Calculated properties

crystal; space group; case; functional; net spin magnetisation per cell [μB]; highest spin magnetic moment among all atomic sites [μB]
YScB2O6; R-3; neutral Va_B center, 40-site supercell; WC; 3; 0.570
ordered MgSe0.25Te0.75; P-4m2; P_Se center, substitution level 1/4; DFT-r2SCAN; 1; 0.314